Calculated properties

formula & symmetry & case & theory & remark & result \\
\hline
magnesium zinc oxide MgZnO$_2$ & Pmc2$_1$ & interstitial Au, an ordered alloy & DD-RSH-CAM & a lower state may be missing; a further charge may be stable; this method missed its lab check & maximum stable charge state, q$_{max}$ 3 e; lowest stable charge state 0.00 e \\
Mn solute at the fcc Cu Σ7 (321)[$\bar{1}$11] STGB & - & substituting for Cu, 4.18 solute atoms per nm² & DFT (PBEsol) & the solute changed the boundary's structure & manganese solute magnetic moment 3.79 μ_B \\
the aqueous cleavage of the Si-Si bond of Si(SiH3)F2-SiH3 (a cluster model of silicon) by water & - & no further explicit waters, etchant at 1 mol/L, direct path with no adduct & ωB97M-V/C-PCM//B3LYP-D4 & this method missed its lab check & ΔG(separated reactants → reactant complex) at 25 °C 9.7 kJ mol⁻¹; Gibbs free energy of the TS relative to separated reactants, Si-O formation with Si-Si cleavage and H transfer, at 25 °C 141.4 kJ mol⁻¹; Gibbs energy ΔG of the post-reactive complex relative to the reactants at infinite separation (25 °C) -107.3 kJ mol⁻¹ \\
β-phase Si$_3$N$_4$ (0001) surface with areal densities of 6.0 NH$_2$/nm² and 6.0 NH/nm² & - & band of the Si-N stretch of NH bonded to Hf and Si (mixed with the motion of the slab's own bonds; twist of NH2 bonded to Hf and Si; 2 modes per cell) at the reacting site before the step N-Hf(NH2)(NMe2)2* + NH3 → N-Hf(NH2)2(NMe2)* + HNMe2 (earlier: Hf(NMe2)4 binds at N-H and loses NMe2 as HNMe2, then NH3 replaces the grafted group's NMe2 with NH2, releasing HNMe2), 1.5 nm² cell & r2SCAN+rVV10 & not checked against measurements & surface-normal component of the infrared intensity per cell 85 km/mol \\
gaseous GeCl3(NMe2) & - & name: trichloro(dimethylamino)germane & binary-encounter-Bethe (BEB) theory on G0W0 levels//ωB97X-D3(BJ) & not checked against measurements & electron impact energy at maximum σ$_{ion}$ 70 eV \\
gas-phase reaction Hf(MeCp)2(CH3)2 + Si(OH)(CH3)(OSiH3)2 → Hf(OSi(CH3)(OSiH3)2)(MeCp)2(CH3) + CH4 & - & second reactant: a molecular model of a silanol beside a methyl; surface modeled: a low-k organosilicate & ωB97X-D3(BJ) & - & length of the reacting H–O bond in the second reactant 0.96 Å; Mayer bond index for the H-O bond that reacts in the second reactant 0.93 \\
2H-WS2 (P63/mmc) with Cl on 1% of the S sites (3.7×10²⁰ cm⁻³) & - & bulk layered crystal, periodic array of neutral dopants, at the undoped r2SCAN+rVV10 lattice, site symmetry m, no spin-orbit coupling & TASK on r2SCAN+rVV10 geometries & not checked against measurements; another form is close in energy, and other methods may prefer it & proportion of the CBM wavefunction residing on Cl 1.9 %; exchange splitting of the conduction band minimum (minority minus majority spin) 0.006 eV \\
Ge(100)-p(2×2) (clean, buckled dimers) & - & Hf atom (bonded to 4 I, and to Ge of the surface) of intact adsorbed HfI4, coverage 0.78 per nm² & r2SCAN ΔSCF on r2SCAN+rVV10 geometries & not checked against measurements; less sure, as electrons probably drifted into a level that the hole pulls down; less sure for a transition metal in a compound & Hf 4f7/2 binding energy shift relative to Hf bonded to 4 I in gas-phase HfI$_4$ -1.80 eV; screening contribution to the Hf 4f7/2 binding energy shift with respect to Hf bound to 4 I atoms in gaseous HfI$_4$ -2.04 eV \\
the reaction MoO2Cl2* → MoOCl2* + O* on Si-terminated Mo3Si(110) precovered with 17.7 Mo per nm² & - & 1.35 nm² cell & RPBE//rev-vdW-DF2 & the barrier may be far too high, as the path may not begin at the reactant's lowest pose; the clean surface's value is doubtful & change in transition-state energy from the clean surface, with both energies relative to the gas -4.52 eV \\
the reaction IrCp(CO)2* → IrCp(CO)* + CO* on Ir(211) precovered with 1.6 (Cp) per nm² & - & 1.82 nm² cell & harmonic transition-state theory on r2SCAN+rVV10//rev-vdW-DF2 & the same calculation in rev-vdW-DF2 missed its lab check on clean surfaces' barriers; may be too fast, as any rise to the separated fragments isn't counted & log₁₀ of the forward rate constant k$_f$ (s⁻¹) at 200 °C 12.5; log₁₀ of the forward rate constant k$_f$ (s⁻¹) at 300 °C 12.5; log₁₀ of the forward rate constant k$_f$ (s⁻¹) at 400 °C 12.6; log10(reaction probability per collision from the gas) at 300 °C, site blocking by the layer ignored 0.0 \\
Si(100)-(2×1), with one H on each dimer atom & - & F atom (in C5H3F6O2; bonded to C; one of 6 alike) of reacted hexafluoroacetylacetone (enol) (turned into C5H3F6O2 (with H from the slab, on Si)), coverage 0.85 per nm² & PBEsol ΔSCF on r2SCAN+rVV10 geometries & not checked against measurements; other products may be lower & F 1s chemical shift relative to F bonded to C in gas-phase Hhfac, mean over 6 alike atoms -1.72 eV \\
amorphous oxide of Ga and Zn in the atomic ratio 2:1 & - & Ga atom (bonded to 4 O; 3.50 Å from the defect) at an O vacancy with one H 3.5 Å away (charge -1; as H on metal; the missing O was bonded to 2 Ga and 1 Zn; the metals nearest to the vacant site are Ga at 1.3 Å, Ga at 1.8 Å, Zn at 2.1 Å, Ga at 3.2 Å and Ga at 3.5 Å) & DFT (r2SCAN) & not checked against measurements; a learned potential made the glass; metals trap two of the electrons; without the cell's charged background, about 0.2 eV higher per unit of positive charge; with the core hole its sign may differ & initial-state Ga 1s core-level binding energy shift relative to the Ga average in the defect-free film 0.17 eV; Ga 1s binding energy shift without final-state effects, relative to the same atom in the absence of the defect -0.05 eV \\
a-In–Ga–Zn–O with cation ratio In:Ga:Zn = 1:1:4 & - & Zn atom (bonded to 4 O; 3.35 Å from the defect) at interstitial H (charge -1; as a hydroxyl; nearest metals Zn at 2.3 Å, Zn at 2.7 Å, Zn at 2.7 Å, Ga at 2.8 Å and In at 2.8 Å) & LAK on r2SCAN geometries & such values missed their lab check; a learned potential made the glass; metals trap two of the electrons, and in HSE06 such forms are almost never as stable as charge +1; includes a lasting rearrangement of the glass & ⁶⁷Zn C_Q 26.2 MHz \\
a-In–Ga–Zn–O with cation ratio In:Ga:Zn = 2:1:3 & - & O atom (neighbours Zn at 1.94 Å (which has 4 O), In at 2.14 Å (5 O), In at 2.18 Å (6 O), In at 2.32 Å (4 O); 3.45 Å from the defect) at an O vacancy holding one H (charge -1; as H on metal; the missing O was bonded to 2 In and 2 Zn; nearest metals Zn at 1.5 Å, In at 1.7 Å, Zn at 2.1 Å, In at 2.5 Å and In at 3.5 Å) & LAK ΔSCF on r2SCAN geometries & not checked against measurements; a learned potential made the glass; it may ionize in a larger cell; metals trap two of the electrons, and in HSE06 such forms are almost never as stable as charge +1; without the cell's charged background, about 0.2 eV higher per unit of positive charge & core-electron binding energy shift ΔCEBE of O 1s from the O mean in the defect-free film -0.01 eV \\
tetragonal (P42/nmc) HfO2 with N on 1.56% of the anion sites and H on 1.56% of the anion sites & - & stress-free, Hf32O62NH cell & r2SCAN+rVV10 & - & mean BEC of Hf 5.27 e; mean BEC of O -2.65 e; mean BEC of N -3.33 e; mean BEC of H -0.95 e \\
the reaction Rh(CH2CHCHCH2)* + O* → Rh* + CH2CHCH(CH2)O* on Rh(100) & - & - & optB88-vdW//rev-vdW-DF2 & the same calculation in rev-vdW-DF2 missed its lab check; an earlier saddle may be higher & E$_a$ relative to separately adsorbed reactants 1.80 eV \\
W & Im-3m & Sb migration by the vacancy mechanism, on W's site, paired with a vacancy of W & optB86b-vdW on r2SCAN geometries & not checked against measurements & barrier to long-range 3D migration 2.31 eV; highest saddle-point energy for solute jumps, relative to the most stable solute–vacancy pair 0.39 eV; solute–vacancy binding enthalpy at 0 K (positive when the pair is bound) 0.92 eV \\
a 4-atom Co cluster on bare IrO2(110) & - & lowest form found, unreacted with the surface & r2SCAN+rVV10 & this method missed its lab check; the thin slab distorts; the reference is hcp Co, though this method puts fcc lower & energy per atom above the bulk-metal reference 0.40 eV \\
C & Fd-3m & Be on C's site, charge +1, spin 3/2, about Td symmetry, nucleus: Be with 4 C at 1.69 to 1.70 Å, part of the defect and with the most spin & DD-PBE0 on HSE06 geometries & - & A$_{iso}$(⁹Be) 2.28 MHz; axial component b of the beryllium-9 hyperfine tensor (A∥ = A$_{iso}$ + 2b) 0.00 MHz; ⁹Be quadrupole coupling constant 0.00 MHz; local spin population from Voronoi analysis 0.311 electrons \\
amorphous oxide of In and Zn in the atomic ratio 1:2 & - & In atom (bonded to 4 O and 1 H; to 5 O without the defect; 1.86 Å from the defect) at an O vacancy with one H 2.9 Å away (charge -1; as H on metal; the missing O was bonded to 1 In and 3 Zn; the metals nearest to the vacant site are Zn at 1.5 Å, Zn at 1.6 Å, Zn at 1.9 Å, In at 2.7 Å and In at 2.9 Å) & LAK on r2SCAN geometries & such values missed their lab check, which had only other elements; a learned potential made the glass; metals trap two of the electrons, and in HSE06 such forms are almost never as stable as charge +1 & ¹¹⁵In NQCC (C_Q) 228 MHz \\
amorphous oxide of In and Ga in the atomic ratio 1:2 & - & O atom (bonded to 2 Ga at 1.80 to 1.99 Å), defect-free, quenched sample 5 & LAK on r2SCAN geometries & such values missed their lab check; a learned potential made the glass & C_Q (e²qQ/h) of ¹⁷O 5.38 MHz \\
a-In–Ga–Zn–O with cation ratio In:Ga:Zn = 2:3:1 & - & O atom (of a hydroxyl; neighbours Ga at 1.88 Å (which has 4 O), In at 2.15 Å (6 O); H at 0.975 Å; 0.98 Å from the defect) at interstitial H (charge +1; as a hydroxyl; nearest metals Ga at 2.4 Å, Ga at 2.6 Å, In at 2.7 Å, Ga at 2.8 Å and Ga at 3.0 Å) & DFT (r2SCAN) & such values missed their lab check; a learned potential made the glass; the sign means little, as η is near 1 & C_Q (e²qQ/h) of ¹⁷O 6.32 MHz; EFG tensor asymmetry 0.88 \\
defect complex V_O + 2 H near the heterointerface of an amorphous La$_2$O$_3$ film on amorphous HfO$_2$ & - & 0.5 Å into the amorphous HfO2 from interface 1 & DFT (r2SCAN) & one site in one model; not checked against measurements & E$_b$ (positive = bound) vs. 2 isolated interstitial H atoms 3.5 Å into a-HfO$_2$, E$_F$ at the CBM of a-La$_2$O$_3$ 0.49 eV \\
H-terminated Si$_{0.5}$Ge$_{0.5}$(100)-(2×1) with one H per dimer atom & - & etch step (*Ge)2(*GeH)Si(OH) + H2O(g) → (*Ge)2Si(OH)2 + *GeH2 (H2O breaking the Si-Ge dimer bond), at the Si that starts bonded to O at 1.66, Ge at 2.39, Ge at 2.39 and Ge at 2.46 Å, whose 2.46 Å bond breaks, 1.22 nm² cell & transition-state theory on HSE06-D3(BJ)//r2SCAN+rVV10 & r2SCAN+rVV10 missed its lab check on barriers; one random arrangement of the alloy & log10 of the rate constant in s⁻¹ for passage from the adsorbed state through the TS at 25 °C -9.5; log10 of the rate constant in s⁻¹ for passage from the adsorbed state through the TS at 250 °C -0.4; log10 of the rate constant in s⁻¹ for passage from the adsorbed state through the TS at 600 °C 4.5 \\
SiO$_2$/Al$_{0.25}$Ga$_{0.75}$N stack with interfaces on the polar Al$_{0.25}$Ga$_{0.75}$N faces & - & added Si atom (bonded to 3 N at 1.78 to 1.80 Å; 0.8 Å into the Al0.25Ga0.75N from the interface at the metal face (0001) of Al0.25Ga0.75N) at a Ga dangling bond (backed by three N) with Si in place of the Ga (charge +1; spin moment 1 μB; 0.8 Å into the Al0.25Ga0.75N from the interface at the metal face (0001) of Al0.25Ga0.75N) in a stack & hybrid DFT (HSE06) & one small model of the interface & q_Si (IAO, ground state) 1.12 e \\
Ti_3/hydroxylated α-Al$_2$O$_3$(0001) with 15.3 μ-OH per nm² & - & lowest form found, including any reaction with the surface & DFT (PBEsol) & the same calculation in r2SCAN+rVV10 missed its lab check; it reacts with the surface, and a lower structure may well be missing & energy per atom above the bulk-metal reference 0.06 eV \\
amorphous oxide of In and Zn in the atomic ratio 1:3 & - & O atom (bonded to 1 In and 3 Zn; 3.20 Å from the defect) at an O vacancy holding one H (charge +1; as H on metal; the missing O was bonded to 4 Zn; nearest metals Zn at 1.9 Å, Zn at 2.0 Å, Zn at 2.1 Å, Zn at 2.7 Å and Zn at 3.4 Å) & DFT (r2SCAN) & not checked against measurements; a learned potential made the glass; without the cell's charged background, about 0.2 eV higher per unit of positive charge; with the core hole its sign may differ & initial-state O 1s core-level binding energy shift relative to the O average in the defect-free film 0.17 eV; O 1s binding energy shift without final-state effects, relative to the same atom in the absence of the defect 0.09 eV \\
hafnium zirconate & Pc & Sr–N defect pair (Sr$_{Hf}$–N$_{O}$), polar orthorhombic phase, Hf and Zr in alternate (001) planes, charge +1, on the O site with 2 Hf at 2.04 to 2.13 Å and 1 Zr at 2.17 Å, atom: N with 2 O at 1.46 to 1.47 Å, 1 Zr at 2.20 Å, 1 Sr at 2.41 Å and 1 Hf at 2.54 Å, part of the defect & PBEsol ΔSCF on r2SCAN geometries & such values missed their lab check & N 1s core-level shift with respect to N_O in the -1 charge state 5.46 eV \\
bare MgO(100) & - & gain peak (mostly the antisymmetric C-H stretch of CH3 bonded to Si) in the infrared difference spectrum (after less before, reacting groups only, field normal to the surface, 20 cm-1 line width) of the step SiMe3(NMe2) → SiMe3* + NMe2*, 1.4 nm² cell & r2SCAN+rVV10 & such values missed their lab check in r2SCAN+rVV10; the product may have lower forms & harmonic normal-mode frequency 3097 cm-1 \\
amorphous oxide of Ga and Zn in the atomic ratio 1:5 & - & Zn atom (bonded to 3 O; to 5 O without the defect; 3.62 Å from the defect) at an O vacancy holding two H (charge +2; as one H on metal and a hydroxyl; the missing O was bonded to 2 Ga and 1 Zn; nearest metals Ga at 1.7 Å, Zn at 2.0 Å, Ga at 2.9 Å, Zn at 3.0 Å and Ga at 3.3 Å) & DFT (r2SCAN) & not checked against measurements; a learned potential made the glass; without the cell's charged background, about 0.2 eV higher per unit of positive charge; with the core hole its sign may differ & initial-state Zn 1s core-level binding energy shift relative to the Zn average in the defect-free film 0.98 eV; Zn 1s binding energy shift without final-state effects, relative to the same atom in the absence of the defect 0.69 eV \\
monoclinic zirconium oxide & - & O-site As, on the O site with 3 Zr neighbours at a mean 2.09 Å, net spin 1 μB at charge 0 and 0 μB at charge -1 & DD-r2SCAN & it has rearranged away from the named sites; one charge is never the lowest (negative U); such values missed their lab check & E$_{rel}$ (q = 0, from the q = -1 geometry) 0.90 eV; S$_{HR}$ in charge state 0, from the geometry of charge state -1 22; effective harmonic phonon energy of the q = 0 potential energy curve in the 0/-1 configuration coordinate diagram 33 meV; E$_{rel}$ (q = -1, from the q = 0 geometry) 0.92 eV; S$_{HR}$ in charge state -1, from the geometry of charge state 0 22; effective harmonic phonon energy of the q = -1 potential energy curve in the 0/-1 configuration coordinate diagram 35 meV \\
Be_B-doped cubic BN (F-43m) at 1.56% B-site occupancy (1.3×10^21 cm^-3) & - & periodic array of neutral dopants, at the undoped r2SCAN lattice, no spin-orbit coupling & HSE06 on r2SCAN geometries & this method missed its lab check & m$_{opt}$ (pristine host, rigid-band model, equal hole density) 0.685 m0; unscreened free-carrier plasma energy from rigid emptying of the undoped host's valence bands to the same hole concentration 1.64 eV \\